Computed values

* Si in place of one Co atom 3.8 Å below the Si-terminated CoSi2(111) surface: rev-vdW-DF2 (remark: this method missed its lab check on pure metals; the thin clean slab is slightly more stable with its upper planes slid) formation energy of substitutional Si on the Co site, referenced to solid Si and ferromagnetic solid Co 1.89 eV
* the third transition state in the aqueous cleavage of the Ge-O bond of GeF3-OSiH3 (a cluster model of SiGe's oxide) by F⁻, 3 further explicit waters, etchant at 1 mol/L, associative path; at this point: 2 H transfers: B3LYP-D4/C-PCM Ge–O distance to the leaving group 1.959 angstrom, unsigned wavenumber of the imaginary mode 604 1/cm
* N vacancy near the interface of SiO2 on Si3N4, 3.1 Å into the amorphous Si3N4 from interface 1, at a site bonded to 3 Si, Fermi level at the VBM of amorphous Si3N4, against N2 molecules: HSE06 (remark: one site in one model; not converged with the cell's size; not checked against measurements) formation energy for a defect charge of -3 13.29 eV, formation energy for a defect charge of -4 17.39 eV
* gas-phase reaction Y(EtCp)3 + NH3 → Y(EtCp)2(NH2) + EtCpH: PBE0-D3(BJ) (remark: not checked against measurements) reaction enthalpy at 298 K 85.3 kJ mol⁻¹, ΔS of reaction at T = 298 K and p = 1 bar 57 J/(mol K)
* zinc-blende InP (space group F-43m), interstitial Ni: DD-RSH-CAM (remark: a lower state may be missing; this method missed its lab check on levels) zero-phonon transition energy for electron capture by the q = +2 defect 0.75 eV
* 4H-SiC, Pt_Si, on the hexagonal site of Si, net spin 3 μB at charge -1 and 2 μB at charge -2: HISS (remark: such values missed their lab check) structural relaxation energy of the q = -1 state from the atomic positions of the q = -2 state 0.28 eV, mean number of phonons emitted (Huang–Rhys factor) on relaxing in charge state -1 from the charge -2 geometry 4.4, ħΩ (charge -1, -1/-2 configuration coordinate) 53 meV, structural relaxation energy of the q = -2 state from the atomic positions of the q = -1 state 0.28 eV, mean number of phonons emitted (Huang–Rhys factor) on relaxing in charge state -2 from the charge -1 geometry 4.4, ħΩ (charge -2, -1/-2 configuration coordinate) 54 meV
* dissociative electron attachment to gas-phase Zn(GeH3)Cl yielding Cl⁻ and Zn(GeH3): PBE0-D3(BJ)//ωB97X-D3(BJ) (remark: not checked against measurements) minimum energy thermochemically required for the reaction at 0 K 0.95 eV
* single W adatom on the Mo_0.75Sn_0.25 top layer of Mo(110): PBEsol (remark: not checked against measurements; the added element's arrangement is assumed) lowest hopping diffusion barrier 2.059 eV, exchange-mechanism migration barrier of the adatom at the surface 2.160 eV
* Ti(CH3)Cl3* + H* → TiCl3* + CH4* on Si-terminated C54-TiSi2(111): optB88-vdW//rev-vdW-DF2 (remark: the same calculation in rev-vdW-DF2 missed its lab check) energy barrier measured from the isolated adsorbed reactants 0.90 eV
* gaseous CrO2Br, name: bromodioxochromium: r2SCAN-D4//ωB97X-D3(BJ) (remark: not checked against measurements; the double hybrid and the other functionals disagree; a ground state's spin is unsure) AIE 10.11 eV
* amorphous phase of In-Ga-Zn-O with 1:1:2 cation stoichiometry, Zn atom (neighbours O at 1.91, 1.94 and 2.04 Å; H at 1.68 Å; nearest metal Zn at 2.72 Å; 1.68 Å from the defect) at an O vacancy holding one H (charge +1; as H on metal; the missing O was bonded to 1 In, 1 Ga and 2 Zn; nearest metals Zn at 2.0 Å, Zn at 2.0 Å, In at 2.2 Å, Ga at 2.5 Å and Zn at 3.4 Å): LAK ΔSCF on r2SCAN geometries (remark: not checked against measurements; a learned potential made the glass; without the cell's charged background, about 0.2 eV higher per unit of positive charge) Zn 2p core-level binding energy shift relative to the Zn average in the defect-free film 0.42 eV
* α-cristobalite SiO2(101) carrying 4.9 Q3 silanols per nm², with 0.6 OH per nm² exchanged for F, reaction OH(surface) + HF(g) → F(surface) + H2O(g), 1.63 nm² cell: RPBE//r2SCAN+rVV10 (remark: not checked against measurements) coverage-averaged reaction energy, 0 → this coverage -0.45 eV
* vacuum-separated Hf0.5Zr0.5O2 (100) slab containing 6 cation planes and constructed from the nonpolar orthorhombic structure (space group Pbcn), indexed on a 4.9 × 5.7 × 5.2 Å cell, Hf and Zr in alternate planes, with 1 H2O taken up on each face per 30 Å² cell: one-shot HSE06 on r2SCAN+rVV10 orbitals and geometries (remark: not checked against measurements; sensitive to the arrangement of H) ionisation energy minus that of the adsorbate-free film (taken from the bulk valence band edge, mean of both sides) -0.76 eV
* gaseous MoH2Cl2⁻, quartet, anion of: dichlorodihydridomolybdenum: ωB97M-V//ωB97X-D3(BJ) (remark: the doublet is spin-contaminated, so the true gap may differ much) ΔE_el(quartet → doublet) 0.54 eV
* bare W(110), reaction [CHO2]* + HfCl4 → Cl* + [CHO2]HfCl3* at a full inhibitor layer of HCOOH (bound by HCOOH → CHO2* + ½ H2; 7.4 per nm²), 1.48 nm² cell: optB88-vdW//r2SCAN+rVV10 (remark: not checked against measurements; from a constrained structure, not a true saddle) apparent activation energy relative to the separated reactants 0.57 eV, surface reaction barrier starting from the adsorbed state 2.15 eV
* (Na, Y)-codoped w-ZnO with Na on 4.17% and Y on 4.17% of cation sites, stress-free, one quasi-random Zn44Na2Y2O48 cell, single domain: PBEsol (remark: the same calculation in r2SCAN+rVV10 missed its lab check) piezoelectric charge constant d33 17.4 pm/V, piezoelectric charge constant d31 -8.1 pm/V, piezoelectric charge constant d15 -13.9 pm/V, piezoelectric strain coefficient d33,f of a laterally clamped film, along c 8.06 pm/V
* amorphous phase of In-Ga-Zn-O with 3:2:1 cation stoichiometry, In atom (bonded to 5 O; 2.87 Å from the defect) at interstitial H (charge +1; as a hydroxyl; nearest metals Ga at 2.4 Å, In at 2.6 Å, In at 2.9 Å, In at 2.9 Å and In at 3.1 Å): HSE06 on r2SCAN geometries (remark: such values missed their lab check, which had only other elements; a learned potential made the glass; includes a lasting rearrangement of the glass) ¹¹⁵In quadrupolar coupling constant C_Q -302 MHz
* YAG (Y3Al5O12) (space group Ia-3d, cubic), Zr_Y: r²SCAN (remark: the spin is unsure) number of unpaired spins in charge state +1 0.0, number of unpaired spins in charge state 0 1, number of unpaired spins in charge state -1 0.0, m_loc(Zr), q = 0, PAW-sphere projection 0.60 Bohr magnetons
* Mo(N(CH3)2) adsorbed on Si-terminated hexagonal MoSi2(10-11): rev-vdW-DF2 d(Mo_ads–Si_surf), shortest 2.33 angstrom, d_min(Mo_ads-Mo_surf) 2.65 angstrom, r(Mo–N) within the adsorbate 1.95 angstrom, r(C–N) within the adsorbate 1.45 angstrom
* monoclinic (P21/c) ZrO2 with Y on 6.25% of the cation sites, Ga on 6.25% of the cation sites and compensating vacancies on 3.12% of the O sites, stress-free, one quasi-random Zr28Y2Ga2O62 cell: LDA (remark: not checked against measurements) calculated VBM–CBM gap (counting any defect levels) 3.7 eV
* isolated V⁰–Bi⁰ atom pair, lowest electronic state found, spin-unrestricted: scalar-relativistic ωB97M-V (remark: unlike r2SCAN's) number of excess majority-spin electrons at a distance of 1.2 Å 2, number of excess majority-spin electrons at a distance of 1.4 Å 2
* beta-Si3N4 (space group P63/m, hexagonal), C_i, net spin 0 μB at charge +2 and 1 μB at charge +1: r²SCAN (remark: this method missed its lab check) (+2/+1) level relative to the valence band maximum 0.28 eV, (+2/+1) level's depth below the conduction band minimum 4.71 eV
* amorphous phase of In-Ga-Zn-O with 1:4:1 cation stoichiometry, Ga atom (bonded to 4 O; 3.89 Å from the defect) at an O vacancy holding one H (charge +1; as H on metal; the missing O was bonded to 3 Ga; nearest metals Ga at 1.8 Å, Ga at 2.0 Å, Ga at 2.2 Å, Ga at 3.1 Å and Zn at 3.1 Å): r²SCAN (remark: such values missed their lab check; a learned potential made the glass; the sign means little, as η is near 1) nuclear quadrupole coupling constant C_Q of ⁷¹Ga 11.3 MHz, electric-field-gradient (EFG) asymmetry η 0.97
* adsorbed H2S on bare Ru(0001), coverage 0.99 per nm², intact: RPA@PBEsol//r2SCAN+rVV10 (remark: this method missed its lab check; at best metastable, as a reacted form is lower in r2SCAN+rVV10) adsorption energy E_ads (negative = exothermic) -0.92 eV